## Al4Co8NbTi3 in Pm-3m, (210)-oriented surface
DFT-PBEsol results
surface energy: 2.80 J/m2

## AlSrO2F in P6_3/mmc
DFT (r2SCAN) results
formation energy: -3.47 eV/atom

## TiU2C2 in Pm
DFT (r2SCAN) results
volume: 13.9 Å³/atom

## thallium antimonide in F-43m
r2SCAN+rVV10 results
magnetic moment: 0.00 μB/atom

## CuSeO4 in Pnma
r2SCAN+U+rVV10 results
largest altermagnetic splitting: 0.12 eV
mean altermagnetic splitting: 0.020 eV
lead of the best altermagnetic order over the best other: 1.3 meV per magnetic atom

## SnSiO4 in Pbcn
r2SCAN+rVV10 results
density: 6.01 g/cm³
energy above competing phases: 32 meV/atom
cohesive energy: 5.75 eV/atom

## YIrC2 in Amm2
DFT (r2SCAN) results
magnetic moment: 0.00 μB/atom

## In3O4 in Fd-3m
DFT (r2SCAN) results
formation energy: -1.65 eV/atom

## Li8AsCl5 in C2/m
hybrid DFT (HSE06) results
calculated band gap: 3.96 eV

## CuZr2N3 in Pnma
DFT (r2SCAN) results
density: 6.02 g/cm³
energy above competing phases: 214 meV/atom
cohesive energy: 6.13 eV/atom

## MoS2-type rhenium dinitride in P6_3/mmc
DFT (r2SCAN) results
formation energy: 0.46 eV/atom

## orthorhombic bismuth metasilicate in Cmc2_1
hybrid DFT (HSE06) results
calculated band gap: 4.02 eV